Simulation summary

When MoOCl$_3$ adsorbed on Mo(110) with an O precoverage of 5.3 nm⁻² (1.12 nm² cell) is calculated with r2SCAN+rVV10//rev-vdW-DF2 (remark: the same calculation in rev-vdW-DF2 missed its lab check on clean surfaces; it may split as it lands; an adsorbed state may be short-lived), the change in adsorption energy from the clean surface (positive if weaker) is 1.04 eV.
When Ru(CH$_2$CHCHCH) adsorbed on Ru(0001) with an O precoverage of 11.8 nm⁻² (1.02 nm² cell) is calculated with r2SCAN+rVV10//rev-vdW-DF2 (remark: the same calculation in rev-vdW-DF2 missed its lab check on clean surfaces; it binds differently on the clean surface), the change in adsorption energy from the clean surface (positive if weaker) is 1.53 eV.
When Al(CH3)3 adsorbed on Al-terminated θ-CuAl2(001) precovered with 1.6 hfac per nm² (1.83 nm² cell, hfac: hexafluoroacetylacetonate) is calculated with RPBE//rev-vdW-DF2 (remark: the same calculation in rev-vdW-DF2 missed its lab check on clean surfaces; the surface itself rearranges; the clean surface's cell may differ in width), the change in adsorption energy from the clean surface (positive if weaker) is 0.19 eV.
We ran optB88-vdW//rev-vdW-DF2 on acac adsorbed on Si-terminated CoSi2(111) precovered with 4.0 Si per nm² (1.49 nm² cell, acac: acetylacetonate) (remark: the same calculation in rev-vdW-DF2 missed its lab check on clean surfaces; the surface itself rearranges; the clean surface's cell may differ in width) and found that its change in adsorption energy from the clean surface (positive if weaker) is -0.40 eV.
We ran r2SCAN+rVV10//rev-vdW-DF2 on cyclo[CCCHCHCH] adsorbed on Ni/Si-terminated NiSi(111) precovered with 13.0 Si per nm² (1.16 nm² cell) (remark: the same calculation in rev-vdW-DF2 missed its lab check on clean surfaces; an adsorbed state may be short-lived) and found that its change in adsorption energy from the clean surface (positive if weaker) is 0.31 eV.
We ran RPBE//rev-vdW-DF2 on SiHI2 adsorbed on Si-terminated tetragonal MoSi2(112) precovered with 12.1 O per nm² (1.24 nm² cell) (remark: the same calculation in rev-vdW-DF2 missed its lab check on clean surfaces; the surface itself rearranges; an adsorbed state may be short-lived; the layer has a lower arrangement that the search missed; may include a further rebuilding of the surface) and found that its change in adsorption energy from the clean surface (positive if weaker) is 0.97 eV.
We ran RPBE//rev-vdW-DF2 on RhCl(PF3)2 on Rh(111) with 12.7 preadsorbed H atoms per nm² (periodic surface cell of 1.57 square nanometres) (remark: the same calculation in rev-vdW-DF2 missed its lab check on clean surfaces; it may split as it lands) and found that its change in adsorption energy from the clean surface (positive if weaker) is 0.31 eV.
We ran optB88-vdW//rev-vdW-DF2 on SiH$_4$ on Co/Si-terminated CoSi(100) with 8.5 preadsorbed Cl atoms/nm² (1.17 nm² cell) (remark: the same calculation in rev-vdW-DF2 missed its lab check on clean surfaces; the surface itself rearranges; it may split as it lands; it binds differently on the clean surface) and found that its change in adsorption energy from the clean surface (positive if weaker) is 0.69 eV.
We ran r2SCAN+rVV10//rev-vdW-DF2 on SiHI2 adsorbed on Si-terminated NbSi2(10-12) precovered with 6.5 Br per nm² (1.53 nm² cell) (remark: the same calculation in rev-vdW-DF2 missed its lab check on clean surfaces; the surface itself rearranges; the layer rearranges into a higher form than its reference, and a lower one may exist; an adsorbed state may be short-lived) and found that its change in adsorption energy from the clean surface (positive if weaker) is 1.23 eV.
When RhCl(CO)$_2$ on Al/Rh-terminated RhAl(110) with 11.9 preadsorbed H atoms/nm² (1.01 nm² cell) is calculated with RPBE//rev-vdW-DF2 (remark: the same calculation in rev-vdW-DF2 missed its lab check on clean surfaces; an adsorbed state may be short-lived; it may split as it lands), the change in adsorption energy from the clean surface (positive if weaker) is 0.21 eV.
We ran optB88-vdW//rev-vdW-DF2 on the Al-precovered Ir(111) slab (11.2 Al atoms/nm²) with adsorbed Ir(acac)3 (1.61 nm² cell, acac: acetylacetonate) (remark: the same calculation in rev-vdW-DF2 missed its lab check on clean surfaces; the search may have missed a lower arrangement of the layer; it binds differently on the clean surface) and found that its change in adsorption energy from the clean surface (positive if weaker) is 1.41 eV.
When Cp adsorbed on Al/Ni-terminated NiAl(110) precovered with 6.4 Al(CH3) per nm² (0.94 nm² cell) is calculated with optB88-vdW//rev-vdW-DF2 (remark: the same calculation in rev-vdW-DF2 missed its lab check on clean surfaces; it binds differently on the clean surface), the change in adsorption energy from the clean surface (positive if weaker) is 1.46 eV.